Computed values

Q: What does r2SCAN+DMFT at 600 K, paramagnetic give for Ca1 Mo2 O4 (Fd-3m)?
A: The largest instantaneous local magnetic moment along one axis from DMFT is 2.87 μB, the maximum single-axis long-lived local moment of the paramagnetic phase from DMFT is 2.70 μB and the paramagnetic bandgap E_g calculated with DMFT is 1.3 eV.

Task: estimate the PBEsol+DMFT at 600 K, paramagnetic result for MgMnN2 (Pnma).
Answer: largest instantaneous local magnetic moment along one axis from DMFT 3.12 μB, maximum single-axis long-lived local moment of the paramagnetic phase from DMFT 2.79 μB and DMFT gap in the paramagnetic phase 0.0 eV

Task: estimate the PBEsol+DMFT at 600 K, paramagnetic result for O9 Ti1 V3 (Cc).
Answer: largest instantaneous local magnetic moment along one axis from DMFT 1.58 μB, maximum single-axis long-lived local moment of the paramagnetic phase from DMFT 0.81 μB and paramagnetic bandgap E_g calculated with DMFT 0.22 eV

Q: What does r2SCAN+DMFT at 600 K, paramagnetic give for Ca2MnF6 (P42/mnm)?
A: The largest instantaneous local magnetic moment along one axis from DMFT is 4.93 μB and the maximum single-axis long-lived local moment of the paramagnetic phase from DMFT is 4.93 μB.

Task: estimate the PBEsol+DMFT at 600 K, paramagnetic result for O4 Sn1 V1 (Cmmm).
Answer: largest instantaneous local magnetic moment along one axis from DMFT 1.53 μB, maximum single-axis long-lived local moment of the paramagnetic phase from DMFT 1.01 μB and paramagnetic bandgap E_g calculated with DMFT 0.66 eV

Task: estimate the r2SCAN+DMFT at 600 K, paramagnetic result for Cr1 Mg2 S8 Sc3 (R-3m).
Answer: largest instantaneous local magnetic moment along one axis from DMFT 3.29 μB, maximum single-axis long-lived local moment of the paramagnetic phase from DMFT 3.09 μB and paramagnetic bandgap E_g calculated with DMFT 1.97 eV

Q: What does PBEsol+DMFT at 600 K, paramagnetic give for Ni2HfO4 (Fd-3m)?
A: The largest instantaneous local magnetic moment along one axis from DMFT is 1.91 μB, the maximum single-axis long-lived local moment of the paramagnetic phase from DMFT is 1.87 μB and the paramagnetic bandgap E_g calculated with DMFT is 4.56 eV.

Q: What does PBEsol+DMFT at 600 K, paramagnetic give for laihunite (Fe3Si2O8)?
A: The largest instantaneous local magnetic moment along one axis from DMFT is 4.79 μB and the maximum single-axis long-lived local moment of the paramagnetic phase from DMFT is 4.76 μB.

Task: estimate the r2SCAN+DMFT at 600 K, paramagnetic result for NaCl-type manganese mononitride.
Answer: largest instantaneous local magnetic moment along one axis from DMFT 3.41 μB, maximum single-axis long-lived local moment of the paramagnetic phase from DMFT 3.13 μB and DMFT gap in the paramagnetic phase 0.0 eV

Task: estimate the PBEsol+DMFT at 600 K, paramagnetic result for Co1 Nb1 O7 Sr3 (Aea2).
Answer: largest instantaneous local magnetic moment along one axis from DMFT 3.60 μB, maximum single-axis long-lived local moment of the paramagnetic phase from DMFT 3.53 μB and DMFT gap in the paramagnetic phase 0.0 eV

Q: What does PBEsol+DMFT at 600 K, paramagnetic give for Ba1 F7 Ga1 Mn1 (C2/c)?
A: The largest instantaneous local magnetic moment along one axis from DMFT is 4.94 μB, the maximum single-axis long-lived local moment of the paramagnetic phase from DMFT is 4.93 μB and the paramagnetic bandgap E_g calculated with DMFT is 6.42 eV.

Task: estimate the PBEsol+DMFT at 600 K, paramagnetic result for perovskite rubidium manganese fluoride.
Answer: largest instantaneous local magnetic moment along one axis from DMFT 4.92 μB, maximum single-axis long-lived local moment of the paramagnetic phase from DMFT 4.91 μB and paramagnetic bandgap E_g calculated with DMFT 6.26 eV

Task: estimate the r2SCAN+DMFT at 600 K, paramagnetic result for K2NiF4-type distrontium ruthenate.
Answer: largest instantaneous local magnetic moment along one axis from DMFT 1.74 μB, maximum single-axis long-lived local moment of the paramagnetic phase from DMFT 0.89 μB and paramagnetic bandgap E_g calculated with DMFT 0.0 eV

Task: estimate the PBEsol+DMFT at 600 K, paramagnetic result for Ag3 Fe1 O8 V2 (C2/c).
Answer: largest instantaneous local magnetic moment along one axis from DMFT 4.70 μB, maximum single-axis long-lived local moment of the paramagnetic phase from DMFT 4.67 μB and paramagnetic bandgap E_g calculated with DMFT 1.85 eV

Q: What does PBEsol+DMFT at 600 K, paramagnetic give for RbMnF4·H2O (C2/c)?
A: The largest instantaneous local magnetic moment along one axis from DMFT is 3.97 μB, the maximum single-axis long-lived local moment of the paramagnetic phase from DMFT is 3.92 μB and the paramagnetic bandgap E_g calculated with DMFT is 2.32 eV.

Task: estimate the r2SCAN+DMFT at 600 K, paramagnetic result for Ca1 O5 V2 (Pmmn).
Answer: largest instantaneous local magnetic moment along one axis from DMFT 1.56 μB, maximum single-axis long-lived local moment of the paramagnetic phase from DMFT 0.99 μB and paramagnetic bandgap E_g calculated with DMFT 1.2 eV